Computed values

tetragonal Cr₅V₄ (I4/mmm, tetragonal)
functional: PET-OMat-S (machine-learned potential)
polycrystalline shear modulus in the Voigt-Reuss-Hill approximation: 58.10 GPa
VRH-averaged elastic modulus E: 159.4 GPa
elastic modulus C11: 352.4 GPa
elastic modulus C12: 136.7 GPa
elastic modulus C13: 131.2 GPa
elastic modulus C33: 367.1 GPa

Pd4CuNiIn6 (I4/mmm)
functional: MACE-MPA-0 (machine-learned potential)
polycrystalline shear modulus in the Voigt-Reuss-Hill approximation: 22.83 GPa
VRH-averaged elastic modulus E: 63.79 GPa
maximum zone-centre phonon frequency ω_max of the modelled cell: 159.0 cm-1
formation energy referenced to the P4/mmm phases of Pd₂CuIn₃ and Pd₂NiIn₃: 2.299 meV per atom
Poisson's ratio (Voigt–Reuss–Hill average): 0.397
polycrystalline longitudinal sound velocity: 3.681 km s⁻¹

tetragonal Zn₈Cu (I4/mmm, tetragonal)
functional: PET-MAD-S 1.6 (machine-learned potential)
polycrystalline shear modulus in the Voigt-Reuss-Hill approximation: 12.60 GPa
VRH-averaged elastic modulus E: 35.97 GPa
elastic modulus C11: 96.64 GPa
elastic modulus C12: 81.33 GPa
elastic modulus C13: 71.03 GPa
elastic modulus C33: 107.6 GPa

rhombohedral InZnAsSe (R3m, rhombohedral)
functional: DFT (PBEsol)
polycrystalline shear modulus in the Voigt-Reuss-Hill approximation: 25.93 GPa
VRH-averaged elastic modulus E: 67.65 GPa
elastic modulus C11: 97.61 GPa
elastic modulus C12: 40.28 GPa
elastic modulus C13: 34.27 GPa
elastic modulus C33: 105.7 GPa

orthorhombic CdRb₂CsF₅ (Immm, orthorhombic)
functional: DFT (PBEsol)
polycrystalline shear modulus in the Voigt-Reuss-Hill approximation: 13.15 GPa
VRH-averaged elastic modulus E: 35.06 GPa
maximum zone-centre phonon frequency ω_max of the modelled cell: 436.5 cm-1
Poisson's ratio (Voigt–Reuss–Hill average): 0.334
polycrystalline longitudinal sound velocity: 3.397 km s⁻¹
transverse elastic wave velocity in the polycrystal: 1.698 km s⁻¹

Sr4Ni4Sn2Si5Ge (Cm)
functional: SevenNet-0 (machine-learned potential)
polycrystalline shear modulus in the Voigt-Reuss-Hill approximation: 18.71 GPa
VRH-averaged elastic modulus E: 51.56 GPa
maximum zone-centre phonon frequency ω_max of the modelled cell: 320.6 cm-1
formation energy referenced to the Cm phases of Sr₂Ni₂SnSi₃ and Sr₂Ni₂SnGe₃: -5.431 meV per atom
Poisson's ratio (Voigt–Reuss–Hill average): 0.378
polycrystalline longitudinal sound velocity: 4.239 km s⁻¹

monoclinic Pt₂Hf₃Se₁₀ (C2/m, monoclinic)
functional: PET-OMat-S+D3(BJ) (machine-learned potential)
polycrystalline shear modulus in the Voigt-Reuss-Hill approximation: 19.02 GPa
VRH-averaged elastic modulus E: 48.37 GPa
Poisson's ratio (Voigt–Reuss–Hill average): 0.272

tetragonal CaBaTe₄ (P4/nbm, tetragonal)
functional: PET-MAD-S 1.6 (machine-learned potential)
polycrystalline shear modulus in the Voigt-Reuss-Hill approximation: 19.36 GPa
VRH-averaged elastic modulus E: 48.73 GPa
elastic modulus C11: 54.35 GPa
elastic modulus C12: 36.20 GPa
elastic modulus C13: 17.34 GPa
elastic modulus C33: 54.87 GPa

La3IrNi2Sn3 (P-62m)
functional: MACE-MPA-0 (machine-learned potential)
polycrystalline shear modulus in the Voigt-Reuss-Hill approximation: 37.91 GPa
VRH-averaged elastic modulus E: 98.25 GPa
elastic modulus C11: 117.6 GPa
elastic modulus C12: 53.87 GPa
elastic modulus C13: 64.44 GPa
elastic modulus C33: 122.6 GPa

tetragonal SnSrRb₂Te₄ (I4̄2m, tetragonal)
functional: DFT (PBEsol)
polycrystalline shear modulus in the Voigt-Reuss-Hill approximation: 5.01 GPa
VRH-averaged elastic modulus E: 13.63 GPa
elastic modulus C11: 29.52 GPa
elastic modulus C12: 5.14 GPa
elastic modulus C13: 9.59 GPa

tetragonal ScKTe₄ (P4/nbm, tetragonal)
functional: PET-OMat-S (machine-learned potential)
polycrystalline shear modulus in the Voigt-Reuss-Hill approximation: 16.16 GPa
VRH-averaged elastic modulus E: 40.61 GPa
elastic modulus C11: 62.45 GPa
elastic modulus C12: 33.70 GPa
elastic modulus C13: 11.16 GPa
elastic modulus C33: 34.34 GPa

Sc4BBr3Cl2 (C2/m)
functional: MACE-MPA-0 (machine-learned potential)
polycrystalline shear modulus in the Voigt-Reuss-Hill approximation: 20.47 GPa
VRH-averaged elastic modulus E: 49.54 GPa
Poisson's ratio (Voigt–Reuss–Hill average): 0.210
polycrystalline longitudinal sound velocity: 3.927 km s⁻¹
transverse elastic wave velocity in the polycrystal: 2.379 km s⁻¹
Debye characteristic temperature from elastic data: 275.2 K

Ba3MnSb2O6 (P-3m1)
functional: CHGNet 0.3.0 (machine-learned potential)
polycrystalline shear modulus in the Voigt-Reuss-Hill approximation: 7.26 GPa
VRH-averaged elastic modulus E: 20.63 GPa
elastic modulus C11: 66.13 GPa
elastic modulus C12: 41.90 GPa
elastic modulus C13: 25.53 GPa
elastic modulus C33: 71.92 GPa

monoclinic Ga₂TeSe₄ (C2/m, monoclinic)
functional: PET-OMAD-S+D3(BJ) (machine-learned potential)
polycrystalline shear modulus in the Voigt-Reuss-Hill approximation: 20.81 GPa
VRH-averaged elastic modulus E: 51.02 GPa
maximum zone-centre phonon frequency ω_max of the modelled cell: 297.3 cm-1
Poisson's ratio (Voigt–Reuss–Hill average): 0.226

tetragonal In₃PtSc₄ (P4/mmm, tetragonal)
functional: MACE-MPA-0 (machine-learned potential)
polycrystalline shear modulus in the Voigt-Reuss-Hill approximation: 31.05 GPa
VRH-averaged elastic modulus E: 80.71 GPa
elastic modulus C11: 100.5 GPa
elastic modulus C12: 39.86 GPa
elastic modulus C13: 60.72 GPa
elastic modulus C33: 80.68 GPa

tetragonal CsIBrF (I4/mmm, tetragonal)
functional: PET-MAD-S 1.6 (machine-learned potential)
polycrystalline shear modulus in the Voigt-Reuss-Hill approximation: 7.08 GPa
VRH-averaged elastic modulus E: 18.87 GPa
maximum zone-centre phonon frequency ω_max of the modelled cell: 266.5 cm-1
formation energy referenced to the P4/mmm phases of CsI₂F and CsBr₂F: -14.86 meV per atom
Poisson's ratio (Voigt–Reuss–Hill average): 0.332

orthorhombic Ag₃Ni₂Co₃ (Cmmm, orthorhombic)
functional: EAM (force field)
polycrystalline shear modulus in the Voigt-Reuss-Hill approximation: 42.86 GPa
VRH-averaged elastic modulus E: 116.9 GPa
maximum zone-centre phonon frequency ω_max of the modelled cell: 243.9 cm-1
Poisson's ratio (Voigt–Reuss–Hill average): 0.364
polycrystalline longitudinal sound velocity: 4.618 km s⁻¹
transverse elastic wave velocity in the polycrystal: 2.137 km s⁻¹

Lu5ScIn2O (I4mm)
functional: MACE-MPA-0 (machine-learned potential)
polycrystalline shear modulus in the Voigt-Reuss-Hill approximation: 35.99 GPa
VRH-averaged elastic modulus E: 90.17 GPa
maximum zone-centre phonon frequency ω_max of the modelled cell: 281.0 cm-1
formation energy referenced to the Fm3̄m phases of Sc₆In₂O and Lu₆In₂O: 10.39 meV per atom
Poisson's ratio (Voigt–Reuss–Hill average): 0.253
polycrystalline longitudinal sound velocity: 3.420 km s⁻¹

Y3Sc3C2 (C2)
functional: PET-OMAD-S (machine-learned potential)
polycrystalline shear modulus in the Voigt-Reuss-Hill approximation: 34.70 GPa
VRH-averaged elastic modulus E: 87.14 GPa
maximum zone-centre phonon frequency ω_max of the modelled cell: 501.1 cm-1
formation energy referenced to the Immm phases of Y₃C and Sc₃C: 32.12 meV per atom
Poisson's ratio (Voigt–Reuss–Hill average): 0.256
polycrystalline longitudinal sound velocity: 5.084 km s⁻¹

trigonal GaZn₂Y₃ (P3̄m1, trigonal)
functional: PET-MAD-S 1.6 (machine-learned potential)
polycrystalline shear modulus in the Voigt-Reuss-Hill approximation: 34.17 GPa
VRH-averaged elastic modulus E: 86.79 GPa
elastic modulus C11: 116.7 GPa
elastic modulus C12: 40.87 GPa
elastic modulus C13: 34.55 GPa
elastic modulus C33: 112.8 GPa

tetragonal Mo₅Ta₄ (I4/mmm, tetragonal)
functional: EAM (force field)
polycrystalline shear modulus in the Voigt-Reuss-Hill approximation: 93.67 GPa
VRH-averaged elastic modulus E: 247.7 GPa
elastic modulus C11: 344.3 GPa
elastic modulus C12: 180.9 GPa
elastic modulus C13: 176.6 GPa
elastic modulus C33: 335.3 GPa

orthorhombic Eu₂SeS₃ (Imm2, orthorhombic)
functional: PET-OMat-S (machine-learned potential)
polycrystalline shear modulus in the Voigt-Reuss-Hill approximation: 19.24 GPa
VRH-averaged elastic modulus E: 48.81 GPa
maximum zone-centre phonon frequency ω_max of the modelled cell: 385.1 cm-1
formation energy referenced to the Immm phases of EuSe₂ and EuS₂: -7.047 meV per atom
Poisson's ratio (Voigt–Reuss–Hill average): 0.269
polycrystalline longitudinal sound velocity: 3.420 km s⁻¹

gittinsite (ZrCaSi₂O₇)
functional: DFT (PBEsol)
polycrystalline shear modulus in the Voigt-Reuss-Hill approximation: 60.49 GPa
VRH-averaged elastic modulus E: 158.7 GPa
Poisson's ratio (Voigt–Reuss–Hill average): 0.312
polycrystalline longitudinal sound velocity: 7.807 km s⁻¹
transverse elastic wave velocity in the polycrystal: 4.081 km s⁻¹
Debye characteristic temperature from elastic data: 586.5 K

Ti4Fe5Al (P4/mmm)
functional: EAM (force field)
polycrystalline shear modulus in the Voigt-Reuss-Hill approximation: 47.82 GPa
VRH-averaged elastic modulus E: 126.6 GPa
elastic modulus C11: 150.9 GPa
elastic modulus C12: 105.7 GPa
elastic modulus C13: 105.5 GPa
elastic modulus C33: 143.6 GPa